r²SCAN predicts that rutile GeO2 [P42/mnm] has a mass per unit volume of 6.22 g cm⁻³ and a cohesion energy of 5.00 eV per atom. Experiment gives it a density of 6.24 g/cm³ (tetragonal) and a cohesive energy of 4.9919 eV per atom (tetragonal, 0 K).
r2SCAN+U gives FeSnO3F [Amm2] a mass per unit volume of 5.73 g cm⁻³ and an energy relative to the most stable decomposition products of 29 meV atom⁻¹.
r²SCAN predicts that ZnGa5O8 [F-43m] has a mass per unit volume of 6.06 g cm⁻³, an energy relative to the most stable decomposition products of 103 meV atom⁻¹, a cohesion energy of 4.64 eV per atom and a total DOS at the Fermi energy of 0.08 per eV per atom.
r²SCAN gives Ba7Th(BO3)6 [R-3] a mass per unit volume of 5.12 g cm⁻³, an energy relative to the most stable decomposition products of 10 meV atom⁻¹ and a cohesion energy of 6.49 eV per atom.
r²SCAN predicts that RaSc2O4 [C2/c] has a mass per unit volume of 6.28 g cm⁻³, an energy relative to the most stable decomposition products of 5 meV atom⁻¹ and a cohesion energy of 6.52 eV per atom.
r²SCAN predicts that KMg4(PO4)3 [Pnnm] has a mass per unit volume of 2.90 g cm⁻³, an energy relative to the most stable decomposition products of -10 meV atom⁻¹ and a cohesion energy of 5.41 eV per atom. In the lab, KMg4(PO4)3 (Pnnm) shows a density of 2.898 g/cm³ (orthorhombic, X-ray density).
r²SCAN predicts that CaIrAl4As2 [R-3m] has a mass per unit volume of 5.07 g cm⁻³, an energy relative to the most stable decomposition products of 13 meV atom⁻¹, a cohesion energy of 4.55 eV per atom and a total DOS at the Fermi energy of 0.10 per eV per atom.
vdW-DF3-opt2 predicts that Y2InTe4 [R-3m] has a mass per unit volume of 5.75 g cm⁻³, an energy relative to the most stable decomposition products of 88 meV atom⁻¹ and a total DOS at the Fermi energy of 0.60 per eV per atom.
r2SCAN+U gives orthorhombic perovskite LaCrO3 a mass per unit volume of 6.73 g cm⁻³ and an energy relative to the most stable decomposition products of -127 meV atom⁻¹. When it is measured, the density is 6.74 g/cm³ (perovskite).
r2SCAN+rVV10 predicts that ordered In0.25Ga0.75 [Cmcm] has a mass per unit volume of 6.72 g cm⁻³, an energy relative to the most stable decomposition products of 70 meV atom⁻¹, a cohesion energy of 2.87 eV per atom and a total DOS at the Fermi energy of 0.33 per eV per atom.
r²SCAN gives ordered Sc0.5In1.5Ga3O6N [P3m1] a mass per unit volume of 6.23 g cm⁻³, an energy relative to the most stable decomposition products of 18 meV atom⁻¹ and a cohesion energy of 4.94 eV per atom.
vdW-DF3-opt2 gives TiNb2S6 [P-3m1] a mass per unit volume of 4.23 g cm⁻³, an energy relative to the most stable decomposition products of 10 meV atom⁻¹ and a total DOS at the Fermi energy of 0.65 per eV per atom.